Formula & Case & Functional & Remark & Result \\
\hline
gas-phase dissociation BMe2(OH2) → BMe(OH2) + CH3 & - & ωB97M-V//ωB97X-D3(BJ) & not checked against measurements; a ligand is only loosely held, with no true bond & bond dissociation energy at 0 K 3.13 eV \\
amorphous SiO2 with 4.1 OH per nm² & Mo(CO)6 adsorbed on a full inhibitor layer of HCOOH (bound by HCOOH + OH* → CHO2* + H2O; 4.1 per nm²), 1.45 nm² cell & optB88-vdW//r2SCAN+rVV10 & not checked against measurements; one patch of a glass that a learned potential made; the slab has a lower form & molecular adsorption energy (negative if bound) -0.69 eV \\
bare TiN(100) slab & reaction SiMe2(tBu)(NMe2) → SiMe2(tBu)* + NMe2* (SiMe2(tBu)(NMe2) = (tert-butyl)(dimethylamino)dimethylsilane), supercell area 1.16 nm², p$_{gas}$ = 10 Pa & transition-state theory on optB88-vdW//r2SCAN+rVV10 & r2SCAN+rVV10 missed its lab check on sticking probabilities; the product can fall back, so it assumes a further step that takes 1 s & log10 of the net rate per site in s⁻¹, ignoring competing reactions (150 °C) -9.4; log10 of the net rate per site in s⁻¹, ignoring competing reactions (250 °C) -9.9; log10 of the net rate per site in s⁻¹, ignoring competing reactions (350 °C) -10.7; log10 of the net rate per site in s⁻¹, ignoring competing reactions (450 °C) -11.2 \\
borophosphosilicate glass with three B and two P to 14 Si (modelled as Si28B6P4O75) & reaction B-O + NH3 → B-NH2 + H-O of one molecule with one B-O bond, lowest found in a search over such bonds & r2SCAN on r2SCAN+rVV10 geometries & the same calculation in r2SCAN+rVV10 missed its lab check on reaction energies; the glass is a bond-switching model & reaction energy (from the free gas and the empty glass, negative if favourable) -0.52 eV \\
reaction Ru(CH3C(CH2)CHC(CH2)CH2)(EtCp)* → Ru(EtCp)* + CH3C(CH2)CHC(CH2)CH2* on Ru(10-15) & - & optB88-vdW//rev-vdW-DF2 & this method puts whole depositions too far uphill & reaction energy (each species adsorbed separately) -1.03 eV \\
3-cation-layer unsupported (112) slab of anatase TiO$_{2}$ (space group I41/amd) & uncovered surfaces & r2SCAN+rVV10 & this method missed its lab check & change from the bulk in the spacing between cation layers 1 and 2 (counted from the surface, mean of both faces) -2.8 % \\
the aqueous cleavage of the Si-O bond of Si(SiH3)3-OH (a cluster model of silicon) by HF2⁻ & 3 further explicit waters, etchant at 1 mol/L, associative path & ωB97M-V/SMD//B3LYP-D4 & this method missed its lab check & Gibbs energy of the reactant complex relative to the separated reactants (25 °C) 20.3 kJ/mol; Gibbs energy of the first transition state relative to the separated reactants (Si-F forms and 2 H transfers, 25 °C) 52.9 kJ/mol; Gibbs energy of the intermediate relative to the separated reactants (adduct, 25 °C) 39.4 kJ/mol; Gibbs energy of the product complex relative to the separated reactants (25 °C) -2.0 kJ/mol \\
gas-phase reaction GaH2(OEt) → GaH + EtOH & - & transition-state theory on r2SCAN-D4//PBE0-D3(BJ) & not checked against measurements & log10 of the high-pressure rate constant in s⁻¹ (200 °C) -10.8; log10 of the high-pressure rate constant in s⁻¹ (300 °C) -6.6; log10 of the high-pressure rate constant in s⁻¹ (400 °C) -3.6 \\
amorphous InGaZnO4 & Ga atom (with a share of the trapped electrons; neighbours O at 1.82, 1.95 and 1.95 Å; nearest metal Zn at 2.81 Å; 1.39 Å from the defect) at an O vacancy (charge 0; the missing O was bonded to 2 In, 1 Ga and 1 Zn; nearest metals Ga at 1.4 Å, In at 2.0 Å, Zn at 2.5 Å, In at 2.7 Å and Zn at 3.2 Å) & r²SCAN & not checked against measurements; a learned potential made the glass; with the core hole its sign may differ & initial-state Ga 1s binding-energy shift (relative to its element's mean in the defect-free film) 0.03 eV; initial-state Ga 1s binding-energy shift (relative to the same atom without the defect) -0.04 eV \\
otherwise H-passivated Si(111) surface & reaction SiH3CH3(g) → SiH3* + CH3* (dissociative adsorption) at two neighbouring top atoms (bare Si and bare Si), A = 1.15 nm² per surface cell & rev-vdW-DF2//r2SCAN+rVV10 & r2SCAN+rVV10 missed its lab check on barriers & activation barrier (from the adsorbed state) 1.01 eV; transition-state energy (relative to the separated reactants) 0.48 eV; reverse barrier 3.06 eV; overall barrier (largest rise from any state to a later one) 1.01 eV \\
fluorinated wurtzite ZnO(10-10) with 11.9 F/nm² & reaction Zn* + F* + SiH4(g) → ZnH* + SiH3F(g) at a top Zn atom (originally bonded to 4 F and 1 O), surface area of 1.34 nm² per cell & rev-vdW-DF2//r2SCAN+rVV10 & not checked against measurements; a state may be metastable; the surface is metastable, as it has a lower form & reaction energy of the ligand's uptake -0.18 eV \\
pseudomorphic Os on W(100) & - & r2SCAN+rVV10 & this method missed its lab check on wetting; the slab's magnetism may be an artefact & energy per atom to add monolayer 1 from the unstrained bulk metal (negative if it wets) -0.55 eV; energy per atom to add monolayer 2 from the unstrained bulk metal 1.27 eV; energy per atom to add monolayer 3 from the unstrained bulk metal 0.78 eV; change in surface energy from the first monolayer, against the bulk metal -0.88 J/m²; binding energy per atom of the first monolayer against free atoms (positive if bound) 9.11 eV; energy per atom to bury the first monolayer under the substrate's top layer 0.98 eV \\